crystal & space group & case & theory & hydrolysis energy (forming AsH3) [eV per H₂O] \\
\hline
chalcopyrite BeSnAs2 & I-42d, No. 122 & anion: As & r2SCAN+rVV10 & -2.20 \\
HgAs2 & P-3m1 & anion: As & r2SCAN+rVV10 & 0.64 \\